Relaxed structures from a DFT study of the reaction O-H* + ZnMe2 → O-ZnMe* + CH4 (first ligand exchange) on hydroxylated α-Al2O3(0001), with 15.3 bridging OH per nm²

They can include metastable forms, forms that only their symmetry keeps from distorting, and reference structures, such as a clean host or a free molecule. Many lattices were held, and may come from another functional. Learned potentials proposed many of the starting structures, and made any amorphous part.

A slab (49 Al, 1 C, 23 H, 84 O and 1 Zn atoms), relaxed in r2SCAN+rVV10 with the first 35 atoms held:
158
Lattice="12.5758 0 0 -6.2879 10.891 0 0 0 22.5" pbc="T T F"
Al 0.001 0 6
Al 8.085 1.556 6
Al 3.594 3.112 6
Al -0.897 4.668 6
Al 7.187 6.224 6
Al 2.696 7.78 6
Al -1.796 9.335 6
O 11.002 0.59 6.137
O 1.299 1.069 6.137
O 3.871 1.453 6.137
O 6.511 2.146 6.137
O 9.383 2.625 6.137
O -0.621 3.009 6.137
O 2.019 3.702 6.137
O 4.892 4.181 6.137
O 7.464 4.565 6.137
O -2.472 5.258 6.137
O 0.401 5.737 6.137
O 2.972 6.121 6.137
O 5.612 6.814 6.137
O -4.091 7.293 6.137
O -1.519 7.677 6.137
O 1.121 8.369 6.137
O 3.994 8.848 6.137
O 6.565 9.233 6.137
O -3.37 9.925 6.137
O -0.498 10.404 6.137
O 2.074 10.789 6.137
Al 5.391 1.038 7.002
Al 0.899 2.594 7.002
Al 8.984 4.149 7.002
Al 4.492 5.705 7.002
Al 0.001 7.261 7.002
Al -4.491 8.817 7.002
Al 3.594 10.373 7.002
Al 2.695 0.518 7.279
Al 10.779 2.074 7.279
Al 6.29 3.63 7.278
Al 1.796 5.19 7.278
Al -2.694 6.743 7.278
Al 5.389 8.297 7.279
Al 0.899 9.854 7.279
O 4.272 0.07 8.283
O 6.785 0.56 8.277
O 9.6 0.932 8.277
O -0.215 1.621 8.281
O 2.294 2.115 8.283
O 5.104 2.488 8.28
O 7.871 3.176 8.279
O 10.384 3.667 8.279
O 0.614 4.039 8.278
O 3.378 4.732 8.275
O 5.892 5.224 8.276
O 8.703 5.597 8.277
O -1.117 6.292 8.274
O 1.398 6.784 8.274
O 4.212 7.156 8.273
O 6.973 7.843 8.279
O -3.095 8.34 8.276
O -0.287 8.715 8.273
O 2.482 9.404 8.276
O 4.991 9.893 8.275
O -4.776 10.268 8.279
Al 3.593 3.116 9.142
Al -0.899 4.671 9.148
Al 7.194 6.218 9.15
Al 6.285 10.887 9.147
Al 8.087 1.552 9.151
Al 2.698 7.784 9.162
Al -1.797 9.334 9.152
Al 5.385 1.039 9.608
Al 0.895 2.593 9.603
Al 8.987 4.144 9.61
Al 4.498 5.71 9.596
Al -0.003 7.271 9.605
Al -4.495 8.809 9.607
Al 3.586 10.364 9.61
O 0.201 5.619 10.434
O 2.985 6.349 10.431
O 1.305 8.271 10.443
O 8.356 0.124 10.457
O 11.184 0.469 10.466
O 1.101 0.962 10.472
O 3.854 1.686 10.469
O 6.692 2.036 10.464
O 9.2 2.516 10.468
O -0.611 3.215 10.481
O 2.196 3.607 10.477
O 4.706 4.078 10.461
O 7.467 4.784 10.459
O -2.28 5.132 10.466
O 5.806 6.692 10.459
O 8.308 7.181 10.464
O -1.523 7.905 10.455
O 3.8 8.739 10.468
O 6.556 9.443 10.458
O -3.191 9.812 10.464
O -0.695 10.304 10.465
Al 1.794 5.261 11.337
Al 2.682 0.514 11.368
Al 10.782 2.061 11.395
Al 6.296 3.627 11.385
Al -2.672 6.733 11.385
Al 5.374 8.269 11.385
Al 0.898 9.853 11.382
Al 8.063 1.572 11.72
Al 3.585 3.148 11.699
Al -0.895 4.667 11.72
Al 7.18 6.237 11.716
Al -1.823 9.366 11.726
Al 6.243 10.857 11.711
Al 2.634 7.777 11.763
O -4.769 10.445 12.548
O 4.035 0.015 12.616
O 6.928 0.45 12.597
H 4.798 0.62 12.647
O 9.603 1.096 12.564
O 2.377 2.07 12.611
O 5.1 2.654 12.566
O 7.661 3.095 12.624
O -2.006 3.537 12.616
H 8.41 3.716 12.647
O 0.667 4.292 12.645
O 3.196 4.666 12.63
O 6.049 5.105 12.601
H 3.942 5.298 12.635
O 8.725 5.76 12.563
O -1.282 6.202 12.602
O 1.533 6.644 12.554
H -0.498 6.787 12.6
O 4.214 7.296 12.551
O 6.767 7.751 12.622
O -2.929 8.216 12.616
H 7.523 8.363 12.635
O -0.281 8.898 12.551
O 2.26 9.326 12.627
O 5.125 9.737 12.603
H 3.022 9.931 12.644
O -0.454 1.458 12.664
H 0.393 1.91 12.742
H 1.078 3.415 12.698
H 7.3 0.156 13.433
H 6.433 4.825 13.437
H -2.507 7.922 13.43
H 5.499 9.459 13.443
H 9.77 1.338 13.475
H 2.744 1.786 13.455
H 5.266 2.918 13.472
H -1.628 3.287 13.464
H 8.886 6.019 13.471
H 4.374 7.511 13.471
H -0.055 9.04 13.47
H -4.558 10.572 13.473
Zn 1.702 5.603 14.084
C 1.8 5.136 15.945
H 1.991 4.063 16.053
H 0.866 5.359 16.469
H 2.603 5.667 16.465

A slab (49 Al, 1 C, 23 H, 84 O and 1 Zn atoms), relaxed in r2SCAN+rVV10 with the first 35 atoms held:
158
Lattice="12.5758 0 0 -6.2879 10.891 0 0 0 22.5" pbc="T T F"
Al 0.001 0 6
Al 8.085 1.556 6
Al 3.594 3.112 6
Al -0.897 4.668 6
Al 7.187 6.224 6
Al 2.696 7.78 6
Al -1.796 9.335 6
O 11.002 0.59 6.137
O 1.299 1.069 6.137
O 3.871 1.453 6.137
O 6.511 2.146 6.137
O 9.383 2.625 6.137
O -0.621 3.009 6.137
O 2.019 3.702 6.137
O 4.892 4.181 6.137
O 7.464 4.565 6.137
O -2.472 5.258 6.137
O 0.401 5.737 6.137
O 2.972 6.121 6.137
O 5.612 6.814 6.137
O -4.091 7.293 6.137
O -1.519 7.677 6.137
O 1.121 8.369 6.137
O 3.994 8.848 6.137
O 6.565 9.233 6.137
O -3.37 9.925 6.137
O -0.498 10.404 6.137
O 2.074 10.789 6.137
Al 5.391 1.038 7.002
Al 0.899 2.594 7.002
Al 8.984 4.149 7.002
Al 4.492 5.705 7.002
Al 0.001 7.261 7.002
Al -4.491 8.817 7.002
Al 3.594 10.373 7.002
Al 2.694 0.521 7.279
Al 10.781 2.075 7.28
Al 6.287 3.631 7.279
Al 1.797 5.185 7.28
Al -2.694 6.741 7.278
Al 5.391 8.298 7.278
Al 0.899 9.854 7.277
O 4.277 0.066 8.279
O 6.788 0.557 8.279
O 9.599 0.931 8.278
O -0.216 1.623 8.279
O 2.296 2.115 8.277
O 5.106 2.487 8.279
O 7.869 3.177 8.279
O 10.381 3.67 8.277
O 0.614 4.043 8.276
O 3.378 4.734 8.277
O 5.889 5.225 8.274
O 8.698 5.599 8.276
O -1.116 6.293 8.279
O 1.396 6.785 8.276
O 4.209 7.156 8.276
O 6.972 7.845 8.278
O -3.092 8.336 8.278
O -0.285 8.713 8.275
O 2.481 9.403 8.276
O 4.992 9.894 8.278
O -4.773 10.266 8.277
Al 8.088 1.554 9.148
Al 7.185 6.22 9.149
Al 2.696 7.78 9.142
Al -1.794 9.334 9.139
Al 0.004 0.002 9.151
Al 3.589 3.114 9.155
Al -0.895 4.668 9.15
Al 5.385 1.044 9.606
Al 0.901 2.601 9.614
Al 8.98 4.148 9.605
Al 4.485 5.702 9.609
Al 0.003 7.255 9.607
Al -4.497 8.815 9.605
Al 3.598 10.368 9.605
O 2.96 6.338 10.448
O 8.37 0.12 10.463
O 11.187 0.473 10.466
O 1.11 0.961 10.461
O 3.866 1.676 10.459
O 6.698 2.028 10.467
O 9.198 2.516 10.462
O -0.625 3.227 10.465
O 2.198 3.597 10.473
O 4.707 4.073 10.459
O 7.462 4.786 10.46
O -2.294 5.14 10.461
O 0.201 5.625 10.459
O 5.801 6.699 10.457
O 8.301 7.186 10.461
O -1.508 7.903 10.475
O 1.295 8.282 10.451
O 3.802 8.737 10.462
O 6.563 9.455 10.46
O -3.185 9.812 10.457
O -0.682 10.301 10.47
Al 2.69 0.52 11.383
Al 10.783 2.065 11.387
Al 6.286 3.628 11.385
Al -2.697 6.732 11.382
Al 5.394 8.294 11.384
Al 0.913 9.866 11.355
Al 1.78 5.212 11.457
Al 12.552 0.015 11.722
Al 8.072 1.585 11.715
Al 3.563 3.141 11.717
Al -0.926 4.666 11.712
Al 7.164 6.239 11.717
Al 2.68 7.74 11.692
Al -1.832 9.349 11.694
H -0.517 6.741 12.532
O 4.235 7.311 12.531
O 6.974 0.433 12.62
H 4.789 0.644 12.621
O 9.604 1.091 12.569
O -0.423 1.536 12.626
O 2.441 1.994 12.594
O 5.11 2.643 12.558
O 7.661 3.097 12.624
O 10.524 3.543 12.606
O 0.602 4.226 12.6
O 3.165 4.64 12.627
O 6.045 5.105 12.608
O 8.708 5.768 12.567
O -1.321 6.201 12.612
O 1.534 6.696 12.588
O 6.768 7.763 12.621
O -2.933 8.218 12.606
H 7.522 8.378 12.644
O 2.265 9.269 12.641
O 5.133 9.774 12.605
O -4.767 10.427 12.559
O -2.215 10.874 12.615
H 0.329 2.154 12.661
H 8.413 3.716 12.651
H 3.887 5.286 12.684
O -0.298 8.968 12.683
H 3.042 9.858 12.716
H 7.431 0.168 13.425
H 2.802 1.739 13.447
H -1.641 3.272 13.432
H 6.447 4.817 13.432
H -2.512 7.937 13.424
H 5.518 9.476 13.434
H -0.376 9.634 13.379
H 9.775 1.38 13.467
H 5.267 2.914 13.464
H 0.783 4.61 13.462
H 8.86 6.046 13.471
H 4.403 7.447 13.463
H -4.595 10.676 13.468
Zn 1.084 7.755 14.018
C 0.75 8.36 15.811
H 0.438 9.411 15.818
H -0.044 7.781 16.292
H 1.64 8.281 16.441

A slab (49 Al, 1 C, 23 H, 84 O and 1 Zn atoms), relaxed in r2SCAN+rVV10 with the first 35 atoms held:
158
Lattice="12.5758 0 0 -6.2879 10.891 0 0 0 22.5" pbc="T T F"
Al 0.001 0 6
Al 8.085 1.556 6
Al 3.594 3.112 6
Al -0.897 4.668 6
Al 7.187 6.224 6
Al 2.696 7.78 6
Al -1.796 9.335 6
O 11.002 0.59 6.137
O 1.299 1.069 6.137
O 3.871 1.453 6.137
O 6.511 2.146 6.137
O 9.383 2.625 6.137
O -0.621 3.009 6.137
O 2.019 3.702 6.137
O 4.892 4.181 6.137
O 7.464 4.565 6.137
O -2.472 5.258 6.137
O 0.401 5.737 6.137
O 2.972 6.121 6.137
O 5.612 6.814 6.137
O -4.091 7.293 6.137
O -1.519 7.677 6.137
O 1.121 8.369 6.137
O 3.994 8.848 6.137
O 6.565 9.233 6.137
O -3.37 9.925 6.137
O -0.498 10.404 6.137
O 2.074 10.789 6.137
Al 5.391 1.038 7.002
Al 0.899 2.594 7.002
Al 8.984 4.149 7.002
Al 4.492 5.705 7.002
Al 0.001 7.261 7.002
Al -4.491 8.817 7.002
Al 3.594 10.373 7.002
Al 2.695 0.519 7.28
Al 10.78 2.074 7.279
Al 6.289 3.63 7.278
Al 1.797 5.188 7.279
Al -2.694 6.743 7.277
Al 5.39 8.299 7.279
Al 0.899 9.854 7.279
O 4.274 0.066 8.279
O 6.787 0.558 8.275
O 9.599 0.932 8.277
O -0.215 1.622 8.279
O 2.296 2.118 8.281
O 5.106 2.488 8.277
O 7.869 3.178 8.279
O 10.381 3.67 8.276
O 0.618 4.042 8.277
O 3.377 4.733 8.28
O 5.888 5.226 8.278
O 8.699 5.598 8.277
O -1.115 6.29 8.274
O 1.4 6.782 8.276
O 4.209 7.156 8.277
O 6.969 7.844 8.28
O -3.096 8.337 8.276
O -0.285 8.711 8.274
O 2.481 9.402 8.278
O 4.991 9.894 8.277
O -4.774 10.267 8.277
Al 0.001 -0.001 9.148
Al 8.086 1.553 9.149
Al 3.595 3.112 9.148
Al -0.897 4.668 9.144
Al 7.188 6.221 9.149
Al -1.797 9.331 9.149
Al 2.698 7.781 9.156
Al 5.386 1.034 9.604
Al 0.898 2.597 9.611
Al 8.98 4.148 9.607
Al 4.489 5.705 9.602
Al -0.003 7.262 9.605
Al -4.496 8.814 9.607
Al 3.59 10.371 9.609
O 0.207 5.626 10.448
O 1.305 8.263 10.449
O 8.358 0.122 10.458
O 11.186 0.476 10.464
O 1.113 0.963 10.464
O 3.861 1.672 10.455
O 6.695 2.031 10.458
O 9.195 2.518 10.462
O -0.623 3.229 10.459
O 2.201 3.599 10.486
O 4.701 4.07 10.463
O 7.458 4.789 10.459
O -2.29 5.142 10.46
O 2.984 6.345 10.464
O 5.789 6.7 10.47
O 8.297 7.183 10.462
O -1.525 7.897 10.455
O 3.802 8.744 10.472
O 6.561 9.456 10.459
O -3.188 9.806 10.465
O -0.689 10.297 10.46
Al 2.694 0.505 11.384
Al 10.779 2.07 11.385
Al 6.292 3.622 11.376
Al 1.786 5.219 11.392
Al -2.687 6.734 11.386
Al 5.383 8.298 11.378
Al 0.897 9.854 11.377
Al 12.554 0.022 11.715
Al 8.062 1.574 11.718
Al 3.567 3.101 11.709
Al -0.917 4.676 11.703
Al 7.166 6.245 11.715
Al 2.632 7.781 11.735
Al -1.816 9.346 11.72
O 5.118 2.643 12.546
H 4.106 5.145 12.548
O -0.27 8.874 12.546
O 6.932 0.445 12.599
H 4.827 0.586 12.639
O 9.603 1.096 12.56
O -0.426 1.539 12.625
O 2.447 1.99 12.612
O 7.655 3.099 12.619
O -2.044 3.551 12.6
H 8.407 3.717 12.646
O 0.625 4.211 12.584
O 3.262 4.652 12.64
O 6.018 5.113 12.586
O 8.703 5.763 12.564
O -1.305 6.198 12.616
O 1.584 6.62 12.617
H -0.528 6.79 12.631
O 4.198 7.358 12.631
O 6.759 7.763 12.619
O -2.936 8.21 12.608
H 7.513 8.379 12.639
O 2.26 9.324 12.623
O 5.152 9.777 12.617
H 3.015 9.938 12.637
O -4.77 10.429 12.563
O -2.222 10.869 12.62
H 0.324 2.159 12.664
H 7.316 0.149 13.429
H 2.842 1.702 13.439
H -1.652 3.271 13.432
H 6.362 4.847 13.442
H 4.361 7.836 13.449
H -2.532 7.924 13.433
H 5.597 9.503 13.425
H 9.777 1.339 13.47
H 5.303 2.847 13.463
H 0.649 4.626 13.45
H 8.867 6.021 13.472
H -0.066 9.058 13.463
H -4.6 10.687 13.469
Zn 2.576 6.103 14.095
H 4.286 5.781 15.898
C 3.21 5.98 15.9
H 2.725 5.164 16.445
H 3.038 6.901 16.463

A slab (49 Al, 1 C, 23 H, 84 O and 1 Zn atoms), relaxed in r2SCAN+rVV10 with the first 35 atoms held:
158
Lattice="12.5758 0 0 -6.2879 10.891 0 0 0 22.5" pbc="T T F"
Al 0.001 0 6
Al 8.085 1.556 6
Al 3.594 3.112 6
Al -0.897 4.668 6
Al 7.187 6.224 6
Al 2.696 7.78 6
Al -1.796 9.335 6
O 11.002 0.59 6.137
O 1.299 1.069 6.137
O 3.871 1.453 6.137
O 6.511 2.146 6.137
O 9.383 2.625 6.137
O -0.621 3.009 6.137
O 2.019 3.702 6.137
O 4.892 4.181 6.137
O 7.464 4.565 6.137
O -2.472 5.258 6.137
O 0.401 5.737 6.137
O 2.972 6.121 6.137
O 5.612 6.814 6.137
O -4.091 7.293 6.137
O -1.519 7.677 6.137
O 1.121 8.369 6.137
O 3.994 8.848 6.137
O 6.565 9.233 6.137
O -3.37 9.925 6.137
O -0.498 10.404 6.137
O 2.074 10.788 6.137
Al 5.39 1.038 7.002
Al 0.899 2.594 7.002
Al 8.984 4.149 7.002
Al 4.492 5.705 7.002
Al 0.001 7.261 7.002
Al -4.49 8.817 7.002
Al 3.594 10.373 7.002
Al 2.695 0.518 7.279
Al 10.779 2.073 7.28
Al 6.291 3.631 7.278
Al 1.796 5.19 7.278
Al -2.693 6.743 7.278
Al 5.389 8.298 7.279
Al 0.899 9.853 7.279
O 4.272 0.07 8.283
O 6.785 0.56 8.277
O 9.599 0.932 8.277
O -0.215 1.621 8.281
O 2.294 2.115 8.283
O 5.104 2.488 8.28
O 7.871 3.176 8.28
O 10.384 3.667 8.279
O 0.614 4.039 8.278
O 3.378 4.732 8.275
O 5.892 5.224 8.275
O 8.704 5.597 8.277
O -1.117 6.292 8.274
O 1.398 6.784 8.274
O 4.212 7.156 8.273
O 6.973 7.843 8.279
O -3.095 8.34 8.276
O -0.287 8.715 8.273
O 2.482 9.404 8.276
O 4.991 9.893 8.275
O -4.776 10.268 8.28
Al 3.593 3.116 9.142
Al -0.899 4.671 9.148
Al 7.194 6.219 9.15
Al 6.284 10.886 9.147
Al 8.087 1.552 9.151
Al 2.699 7.784 9.162
Al -1.797 9.334 9.152
Al 5.385 1.04 9.608
Al 0.894 2.593 9.604
Al 8.986 4.144 9.61
Al 4.499 5.71 9.596
Al -0.003 7.271 9.605
Al -4.495 8.81 9.608
Al 3.585 10.364 9.611
O 0.201 5.619 10.435
O 2.985 6.349 10.431
O 1.305 8.271 10.443
O 8.356 0.124 10.458
O 11.184 0.469 10.466
O 1.101 0.962 10.472
O 3.854 1.686 10.469
O 6.692 2.036 10.464
O 9.2 2.516 10.468
O -0.611 3.215 10.481
O 2.196 3.607 10.477
O 4.706 4.077 10.46
O 7.468 4.784 10.46
O -2.28 5.132 10.467
O 5.807 6.692 10.459
O 8.308 7.182 10.465
O -1.523 7.905 10.456
O 3.8 8.739 10.468
O 6.556 9.444 10.458
O -3.191 9.812 10.464
O -0.695 10.304 10.465
Al 1.794 5.261 11.336
Al 2.682 0.515 11.368
Al 10.782 2.06 11.395
Al 6.296 3.628 11.385
Al -2.672 6.734 11.385
Al 5.374 8.269 11.385
Al 0.898 9.853 11.382
Al 8.062 1.572 11.72
Al 3.585 3.149 11.698
Al -0.895 4.666 11.721
Al 7.18 6.237 11.717
Al -1.823 9.366 11.726
Al 6.243 10.857 11.712
Al 2.634 7.777 11.764
O -4.769 10.445 12.548
O 4.035 0.015 12.617
O 6.928 0.45 12.597
H 4.798 0.621 12.647
O 9.602 1.096 12.564
O 2.378 2.07 12.611
O 5.1 2.654 12.566
O 7.661 3.095 12.624
O -2.006 3.537 12.617
H 8.41 3.715 12.648
O 0.668 4.291 12.646
O 3.197 4.666 12.629
O 6.049 5.105 12.601
H 3.942 5.299 12.633
O 8.725 5.761 12.563
O -1.282 6.202 12.603
O 1.533 6.643 12.554
H -0.496 6.786 12.601
O 4.215 7.296 12.552
O 6.767 7.751 12.622
O -2.928 8.216 12.617
H 7.522 8.364 12.636
O -0.281 8.898 12.551
O 2.26 9.326 12.628
O 5.125 9.737 12.603
H 3.022 9.931 12.645
O -0.455 1.458 12.665
H 0.392 1.91 12.745
H 1.078 3.414 12.697
H 7.299 0.157 13.434
H 6.433 4.826 13.437
H -2.505 7.921 13.429
H 5.496 9.461 13.445
H 9.768 1.34 13.475
H 2.746 1.785 13.455
H 5.264 2.921 13.472
H -1.627 3.286 13.464
H 8.885 6.021 13.472
H 4.375 7.509 13.472
H -0.055 9.039 13.47
H -4.559 10.573 13.473
Zn 1.706 5.6 14.084
C 1.807 5.14 15.947
H 2.24 4.141 16.067
H 0.814 5.127 16.407
H 2.424 5.838 16.519

A slab (49 Al, 1 C, 23 H, 84 O and 1 Zn atoms), relaxed in r2SCAN+rVV10 with the first 35 atoms held:
158
Lattice="12.5758 0 0 -6.2879 10.891 0 0 0 22.5" pbc="T T F"
Al 0.001 0 6
Al 8.085 1.556 6
Al 3.594 3.112 6
Al -0.897 4.668 6
Al 7.187 6.224 6
Al 2.696 7.78 6
Al -1.796 9.335 6
O 11.002 0.59 6.137
O 1.299 1.069 6.137
O 3.871 1.453 6.137
O 6.511 2.146 6.137
O 9.383 2.625 6.137
O -0.621 3.009 6.137
O 2.019 3.702 6.137
O 4.892 4.181 6.137
O 7.464 4.565 6.137
O -2.472 5.258 6.137
O 0.401 5.737 6.137
O 2.972 6.121 6.137
O 5.612 6.814 6.137
O -4.091 7.293 6.137
O -1.519 7.677 6.137
O 1.121 8.369 6.137
O 3.994 8.848 6.137
O 6.565 9.233 6.137
O -3.37 9.925 6.137
O -0.498 10.404 6.137
O 2.074 10.788 6.137
Al 5.39 1.038 7.002
Al 0.899 2.594 7.002
Al 8.984 4.149 7.002
Al 4.492 5.705 7.002
Al 0.001 7.261 7.002
Al -4.49 8.817 7.002
Al 3.594 10.373 7.002
Al 2.695 0.517 7.279
Al 10.779 2.073 7.28
Al 6.29 3.631 7.278
Al 1.796 5.19 7.278
Al -2.693 6.743 7.278
Al 5.389 8.297 7.279
Al 0.899 9.853 7.279
O 4.272 0.07 8.283
O 6.785 0.56 8.277
O 9.6 0.932 8.277
O -0.215 1.621 8.281
O 2.294 2.115 8.283
O 5.104 2.488 8.28
O 7.871 3.176 8.28
O 10.384 3.667 8.279
O 0.614 4.039 8.278
O 3.378 4.732 8.275
O 5.892 5.224 8.275
O 8.703 5.596 8.277
O -1.117 6.292 8.274
O 1.398 6.784 8.274
O 4.213 7.156 8.273
O 6.973 7.843 8.28
O -3.095 8.34 8.276
O -0.287 8.715 8.273
O 2.482 9.404 8.276
O 4.991 9.893 8.275
O -4.776 10.268 8.28
Al 3.593 3.115 9.142
Al -0.899 4.671 9.148
Al 6.284 10.886 9.147
Al 8.087 1.552 9.151
Al 7.194 6.218 9.15
Al 2.699 7.784 9.163
Al -1.797 9.334 9.152
Al 5.385 1.039 9.609
Al 0.895 2.593 9.604
Al 8.987 4.144 9.61
Al 4.499 5.71 9.596
Al -0.003 7.271 9.605
Al -4.494 8.809 9.608
Al 3.586 10.364 9.611
O 0.201 5.619 10.435
O 2.985 6.348 10.431
O 1.305 8.27 10.444
O 8.357 0.124 10.458
O 11.184 0.469 10.467
O 1.101 0.962 10.473
O 3.854 1.686 10.469
O 6.692 2.036 10.465
O 9.2 2.516 10.468
O -0.611 3.215 10.481
O 2.196 3.606 10.476
O 4.707 4.077 10.46
O 7.468 4.784 10.46
O -2.28 5.132 10.467
O 5.807 6.691 10.46
O 8.308 7.181 10.465
O -1.523 7.905 10.456
O 3.8 8.738 10.468
O 6.556 9.443 10.458
O -3.191 9.812 10.464
O -0.695 10.304 10.465
Al 1.794 5.26 11.336
Al 2.682 0.514 11.368
Al 10.782 2.06 11.395
Al 6.297 3.627 11.385
Al -2.671 6.734 11.385
Al 5.374 8.269 11.385
Al 0.898 9.852 11.383
Al 8.063 1.572 11.72
Al 3.586 3.147 11.697
Al -0.895 4.666 11.721
Al 7.181 6.236 11.717
Al -1.823 9.366 11.726
Al 6.243 10.857 11.712
Al 2.634 7.776 11.765
O -4.769 10.444 12.549
O 4.035 0.015 12.617
O 6.928 0.45 12.596
H 4.798 0.621 12.648
O 9.602 1.096 12.564
O 2.378 2.07 12.61
O 5.099 2.655 12.568
O 7.662 3.094 12.624
O -2.006 3.537 12.617
H 8.412 3.715 12.648
O 0.668 4.29 12.644
O 3.198 4.665 12.626
O 6.05 5.105 12.602
H 3.943 5.299 12.63
O 8.726 5.76 12.563
O -1.282 6.202 12.603
O 1.534 6.642 12.557
H -0.496 6.786 12.602
O 4.215 7.295 12.551
O 6.767 7.751 12.622
O -2.928 8.216 12.617
H 7.522 8.363 12.636
O -0.281 8.898 12.552
O 2.26 9.325 12.628
O 5.124 9.737 12.603
H 3.022 9.93 12.645
O -0.454 1.457 12.666
H 0.393 1.909 12.744
H 1.079 3.413 12.695
H 7.297 0.157 13.434
H 6.436 4.825 13.436
H -2.506 7.921 13.43
H 5.494 9.46 13.445
H 9.768 1.34 13.475
H 2.745 1.787 13.455
H 5.257 2.927 13.473
H -1.625 3.286 13.463
H 8.886 6.019 13.471
H 4.376 7.507 13.472
H -0.057 9.042 13.471
H -4.558 10.573 13.473
Zn 1.713 5.591 14.081
C 1.85 5.091 15.932
H 1.615 4.028 16.048
H 2.864 5.247 16.313
H 1.167 5.652 16.576
